Simulation summary

Nb₂CSi (space group No. 59), pressure: 3 GPa by MACE-MPA-0 (machine-learned potential) → cell volume per atom 14 Å³ per atom